First-principles data

[GGA-PBEsol] α-cristobalite SiO2(101) with a single-silanol density of 4.9 nm⁻², band of the antisymmetric Si-O stretch of O bonded to two Si (one mode per cell) at the reacting site before the step O-SiMe3* + Al2Me6 → O-Al2Me5* + SiMe4 (earlier: SiMe3(NMe2) binds at O-H and loses NMe2 as HNMe2), 1.6 nm² cell (remark: not checked against measurements; rough, from few k-points): total in-plane IR intensity per cell (both components added) = 18 km/mol
[GGA-PBEsol] clean Rh(111), band of the skeletal bend at Ni bonded to three C and three Rh (mixed with the skeletal bend at C bonded to Ni and O; Rh-C stretch of C bonded to Ni, O and Rh; one mode per cell) at the reacting site after the step Ni(CO)4 → Ni(CO)3* + CO*, 1.0 nm² cell (remark: not checked against measurements; the product may have lower forms): IR intensity per cell from the dynamic dipole normal to the surface = 0.0 km/mol
[rev-vdW-DF2] hydroxylated (0001) surface of α-Al2O3 at a bridging OH coverage of 15.3 nm⁻², band of the bend of OH bonded to two Al (the higher in wavenumber of 2 such; one mode per cell) at the reacting site after the step O-H* + RuCp2 → O-Ru(C5H5)* + CpH, 1.4 nm² cell (remark: not checked against measurements; the product may have lower forms; less sure, as it couples to atoms that were held): IR intensity per cell from the dynamic dipole normal to the surface = 1.8 km/mol
[rev-vdW-DF2] H–Ge(111) (one Ge–H bond per surface Ge), band of the bend of GeH bonded to three Ge (8 modes per cell) at the reacting site after the step Ge-H* + MoO2Cl2 → Ge-MoO2Cl* + HCl, 1.2 nm² cell (remark: not checked against measurements; the product may have lower forms): IR intensity per cell from the dynamic dipole normal to the surface = 0.3 km/mol
[GGA-PBEsol] hydroxylated (-111) surface of monoclinic HfO2 with 2.3 terminal OH/nm² and 2.3 bridging OH/nm², band of the bend of OH bonded to two Hf (the 3rd highest in wavenumber of 4 such; one mode per cell) at the reacting site after the step (O)2HfCl2* + H2O → (O)2HfCl(OH)* + HCl (earlier: HfCl4 binds at O-H and loses Cl as HCl, then the grafted group loses Cl as HCl to another O-H), 1.3 nm² cell (remark: not checked against measurements; the product may have lower forms): IR intensity per cell from the dynamic dipole normal to the surface = 76 km/mol
[rev-vdW-DF2] Si(111), with one OH on each top Si atom, band of the bend of OH bonded to Si (mixed with the motion of the slab's own bonds; Si-O stretch of OH bonded to Si; 9 modes per cell), 1.2 nm² cell (remark: not checked against measurements; an idealized termination): IR intensity per cell from the dynamic dipole normal to the surface = 300 km/mol
[GGA-PBEsol] AlN(10-10) with 1 ML NH2 atop surface Al and 1 ML H atop surface N (one per site), band of the Hf-N stretch of N bonded to two C and Hf (mixed with the rock of CH3 bonded to N; 2 modes per cell) at the reacting site after the step N-H* + Hf(NMe2)4 → N-Hf(NMe2)3* + HNMe2, 0.9 nm² cell (remark: not checked against measurements; the product may have lower forms; rough, from few k-points): total in-plane IR intensity per cell (both components added) = 300 km/mol
[GGA-PBEsol] clean W(110), band of the C-H stretch of CH bonded to two C and three W (one mode per cell) at the reacting site after the step RuCp2 → Ru(C5H5)* + C5H5*, 1.1 nm² cell (remark: not checked against measurements; the product may have lower forms): IR intensity per cell from the dynamic dipole normal to the surface = 0.2 km/mol
[GGA-PBEsol] bare Mo(110), band of the C-C stretch of CH bonded to two C and Co (mixed with the bend of CH bonded to two C and Co; the higher in wavenumber of 2 such; 2 modes per cell) at the reacting site after the step CoCp(CO)2 → Co(C5H5)(CO)* + CO*, 1.1 nm² cell (remark: not checked against measurements; the product may have lower forms): IR intensity per cell from the dynamic dipole normal to the surface = 0.1 km/mol
[GGA-PBEsol] β-Si3N4(0001) with 6.0 NH2/nm² and 6.0 NH/nm², band of the rock of NH2 bonded to Si (5 modes per cell) at the reacting site before the step Ru(dmbd)(CO)3 → Ru(dmbd)(CO)2* + CO (dmbd = 2,3-dimethylbutadiene), 1.5 nm² cell (remark: not checked against measurements; rough, from few k-points): total in-plane IR intensity per cell (both components added) = 680 km/mol
[GGA-PBEsol] amorphous InGaZnO4 slab bearing 6.9 OH per square nanometer of surface, band of the Al-O stretch of O bonded to Al, Ga and In (mixed with the Ga-O stretch of O bonded to Al, Ga and In; the higher in wavenumber of 2 such; one mode per cell) at the reacting site after the step O-H* + O-AlMe2* → (O)2AlMe* + CH4 (earlier: AlMe3 monomer binds at O-H and loses Me as CH4), 1.2 nm² cell (remark: not checked against measurements; one small patch, and a learned potential made the glass; another conformer than in r2SCAN+rVV10; the product may have lower forms; rough, from few k-points): total in-plane IR intensity per cell (both components added) = 190 km/mol
[GGA-PBEsol] clean Au(111), band of the rock of CH3 bonded to Si (mixed with the antisymmetric Si-C stretch of CH3 bonded to Si; the 2nd highest in wavenumber of 3 such; 2 modes per cell) at the reacting site after the step SiMe3(NMe2) → SiMe3* + NMe2*, 1.2 nm² cell (remark: not checked against measurements; the real surface's full reconstruction is left out; the product may have lower forms): IR intensity per cell from the dynamic dipole normal to the surface = 0.2 km/mol